Compound	Space group	System	Theory	Remark	Result
Sc2Ge2O7	Fd-3m	-	OFR2	-	median energy of optical transitions 7.989 eV
Zr₄IrPt₇Ag₄	Immm, No. 71	pair in the middle configuration	PET-MAD-S 1.6 (machine-learned potential)	-	pair binding energy (negative = bound) 0.043 eV
ordered Cd₀.₇₅Zn₀.₂₅Se₀.₂₅Te₀.₇₅	Pmm2, No. 25	substitutional Bi impurity at the Te site (next to 3 Cd and 1 Zn), substitution level 1/12	r²SCAN	-	unit-cell edge length a 4.445 Å; lattice parameter b 8.963 Å; unit-cell edge length c 6.416 Å; avg. dopant–NN distance (4 neighbors) 2.791 Å; relative change in volume per atom 0.336 %
BaGa(100) surface	I4/mmm, No. 139	t_film = 3.7 Å	r2SCAN+D4+SOC	doubtful: it includes the strain energy of another functional's geometry	surface energy γ 0.7 J/m2
MnFe₇Pd₆Ni₂	C2, No. 5	-	GGA-PBEsol	-	average distance from Mn to its 12 nearest neighbors 2.627 Å; average distance from Fe to its 12 nearest neighbors 2.619 Å
MgPd₅Ga₂	I4/mmm, No. 139	neutral Mg antisite on the Ga site, 32-atom simulation cell	r²SCAN	-	average outward movement of the atoms coordinating the defect site 0.032 Å; maximum atomic displacement in the host lattice 0.071 Å
Nb₂Co₂In(100) surface	P4/mbm, No. 127	t_film = 14.0 Å	HSE	-	calculated Eg 0.0 eV
CrB-type YGe(110) surface	Cmcm, No. 63	t_film = 7.9 Å	mBEEF	-	vacuum work function 2.4 eV